[r²SCAN+rVV10] a free-standing (011) film of 8 cation layers cut from polar orthorhombic (Pca21) HfO2, polar axis c, with 1 × (3 O replaced by 2 N) on each face per 37 Å² cell (remark: not checked against measurements; includes the effect of the field from its faces' net charge): excess energy normalised to surface area, averaged over both sides, taking the crystal and free NH₃ and H₂O at 0 K as zero = 4.073 J/m2, ΔE vs. bulk m-phase (P21/c) and free NH₃ and H₂O at 0 K = 1225.1 meV per cation